At the PET-OMat-S (machine-learned potential) level, cubic ordered AlSb$_{0.75}$As$_{0.25}$ (P$\bar{4}$3m, no. 215) shows a G$_{VRH}$ of 30.33 GPa, a Hill Young's modulus E$_H$ of 76.11 GPa, a Γ-point frequency of the computational cell's topmost phonon branch of 341.4 1/cm and a mixing energy relative to AlSb and AlAs in the F$\bar{4}$3m structure of 20.61 meV/atom.